| crystal | symmetry | case | functional | remark | result |
|---|---|---|---|---|---|
| EuPO4 | P21/c | neutral O vacancy (site 2 of 4), 24-atom cell | GGA-PBEsol | - | average displacement of first-nearest-neighbor atoms away from the defect site 0.053 Å; largest atomic shift in the host crystal 0.312 Å |
| AlN₂W | P3m1, no. 156 | (112̄0)-oriented surface, 6.0 Å thick film | r²SCAN | - | valence band maximum below the vacuum level 3.85 eV |
| RuCo2Ag | P3m1 | - | LDA | - | density of states within about 0.2 eV of the Fermi energy 0.990 states/eV per atom; average v_F 3.063 10⁵ m/s; spin polarisation near the Fermi level -3.50 %; largest single-site spin moment (m_max) 1.630 Bohr magnetons |
| In₃IrPdTi₃ | P6̄, no. 174 | Mo on the Ti site (Mo_Ti), 1/9 substitution | HSE12 | - | density of states within about 0.4 eV of the Fermi energy 0.398 states/eV per atom |
| LiLuTe₂ | R3̄m, no. 166 | (112̄0)-oriented surface, 6.3 Å thick film | r²SCAN | - | γ_surf 0.74 J/m^2 |
| Mg2Cd2HgSSe4 | Pm | - | GGA-PBEsol | - | calculated E_g 0.60 eV |
| Ga₂RhSc₄Zn | R3̄m, no. 166 | - | GGA-PBEsol | - | density of states within about 0.4 eV of the Fermi energy 0.555 states/eV per atom |
| PtV₂ | I4/mmm, no. 139 | (101)-oriented surface, 12.9 Å thick film | r²SCAN | - | γ_surf 2.60 J/m^2 |
| GaInPSb | Pmm2, no. 25 | (100)-oriented surface, 18.9 Å thick film | HSE | - | electron affinity χ 3.93 eV |
| ordered Hf₀.₈Zr₀.₂Se₂ | C2/m, no. 12 | - | r²SCAN | doubtful: it includes the strain energy of another functional's geometry | E_form -1.56 eV atom⁻¹ |
| pilsenite (Bi₄Te₃) | - | Lu on the Bi site (Lu_Bi) (3-fold site), 1/16 substitution | r2SCAN+SOC | doubtful: it includes the strain energy of another functional's geometry | substitutional energy -1.08 eV |
| FePd3Cu | C2/m | - | BEEF-vdW | - | density of states within about 0.4 eV of the Fermi energy 0.761 states/eV per atom; spin polarisation near the Fermi level -33.36 %; largest single-site spin moment (m_max) 2.984 Bohr magnetons |
| Pt₄Se₁₀Ti | P3̄m1, no. 164 | neutral interstitial Pt (Ptᵢ), 45-atom simulation cell | TM | - | density of states within about 0.4 eV of the Fermi energy 0.255 states/eV per atom |
| Al₄Co₇RuTa₄ | P4̄3m, no. 215 | - | GGA-PBEsol | - | mass density 10.76 g/cc; ⟨d_NN⟩ 2.545 Å; unit-cell edge length a 5.921 Å; average bond length from Co to its 8 closest atoms 2.559 Å; average bond length from Ru to its 8 closest atoms 2.597 Å |
| BiO₂S₄Sb₃ | Cm, no. 8 | - | r²SCAN | - | mean nearest-neighbour (NN) separation for bismuth 2.380 Å; mean nearest-neighbour (NN) separation for antimony 2.164 Å |
| ordered Sn₀.₂Si₀.₈ | Imm2, no. 44 | Pb on the Sn site (Pb_Sn), 1/10 substitution | OFR2 | doubtful: it includes the strain energy of another functional's geometry | substitutional energy 0.66 eV |
| NbS₄Te₂W₂ | P1, no. 1 | - | HSE | - | density of states within about 0.4 eV of the Fermi energy 0.285 states/eV per atom |
| Ca₂Pt₃Si₄Zn | C222, no. 21 | Sb on the Si site (Sb_Si) (site 1 of 3), 1/12 substitution | MS0 | - | density of states within about 0.4 eV of the Fermi energy 0.377 states/eV per atom |
| Ga₃Ge₂PtSr₃ | P6̄2m, no. 189 | (101̄0)-oriented surface, 12.4 Å thick film | HSE | doubtful: it includes the strain energy of another functional's geometry | γ_surf 0.78 J/m^2 |
| Cu₂Ge₄TaTi | P4mm, no. 99 | neutral Ge-site vacancy (V_Ge) (next to 4 Ge, 2 Ta and 2 Ti), 32-atom simulation cell | mBEEF | - | density of states within about 0.4 eV of the Fermi energy 0.344 states/eV per atom |
| CrPt2Ni | P4/mmm | - | SevenNet-0 (machine-learned potential) | - | E_form -0.22 eV atom⁻¹ |
| Al₉Cu₂Ir | P4/mmm, no. 123 | neutral Al antisite on the Cu site (Al_Cu), 48-atom simulation cell | LDA | - | density of states within about 0.4 eV of the Fermi energy 0.352 states/eV per atom |
| antiperovskite Co₃NPd | - | neutral H interstitial (Hᵢ), 35-atom simulation cell | PBEsol+DMFT | - | largest lasting magnetic moment of any d shell in the paramagnetic regime 1.097 Bohr magnetons; largest instantaneous d-shell magnetic moment 1.702 Bohr magnetons |
| CrV₃ | P4/mmm, no. 123 | (110)-oriented surface, 8.2 Å thick film | HSE | - | density of states within about 0.2 eV of the Fermi energy 0.737 states/eV per atom |